| crystal | case | functional | remark | final-state energy relative to the isolated neutral passivated site and gas-phase NH₃ [eV] |
|---|---|---|---|---|
| dangling bond on a germanium atom with two Ge and one O nearest neighbors, in the vicinity of the GeO₂/Ge(001) interface | 0.9 Å into the Ge from interface 1, total charge 0, reaction: Ge-H + NH3 → Ge-NH2 + H2 | RPBE | one path at one site in one model; the bonds that change differ from those named; an end point may not be fully relaxed; may include a change elsewhere in the stack; not checked against measurements | 0.87 |
| Si dangling bond back-bonded to three O atoms near the interface of SiO₂ on Si₀.₇₅Ge₀.₂₅(001) strained to Si | 3.6 Å into the amorphous SiO2 from interface 2, total charge 0, reaction: Si-H + NH3 → Si-NH2 + H2 | DFT (r2SCAN) | one path at one site in one model; the products have a lower arrangement; not checked against measurements | -0.30 |